Computed values

- cubic platinum (Pt) (Fm-3m), O in an interstitial site at the coherent twin boundary with (111) twin plane: DFT-r2SCAN Bader charge of O (on the lowest site in the fault) -0.82 e, distance from O to its nearest atom (on the lowest site in the fault) 2.001 Å, Bader charge of O (far from the fault) -0.82 e, distance from O to its nearest atom (far from the fault) 1.995 Å, relaxation volume (far from the fault) 12.3 Å³
- GaSb (F-43m), Ga vacancy at the Ga core of the 90° Shockley partial, Burgers vector 1/6⟨112⟩, line along ⟨110⟩, glide plane (111), core structure: glide set, with the double-period reconstruction, one defect per 17.3 Å of line: DFT-r2SCAN (remark: not checked against measurements; includes the potential of a charged line, which depends on the cell) transition level above the bulk valence band (+1/0, at the core) 0.21 eV, transition level above the bulk valence band (0/-1, at the core) 0.26 eV
- amorphous indium zinc oxide with an atomic In:Zn ratio of 1:3, O atom (bonded to 1 In and 3 Zn at 1.93 to 2.12 Å), pristine structure from quench run 6: DFT-r2SCAN (remark: such values missed their lab check; a learned potential made the glass) quadrupole coupling C_Q of ¹⁷O 2.16 MHz, field-gradient asymmetry η 0.47
- 6-atom cobalt cluster supported on β-Si3N4(10-10) bearing 4.5 NH2 and 4.5 NH per square nanometre, putative global minimum, unreacted with the surface: rev-vdW-DF2 (remark: the same calculation in r2SCAN+rVV10 missed its lab check; may include a change of the surface itself; an atom lies within the surface) binding energy per atom against isolated adatoms (positive if bound) 2.08 eV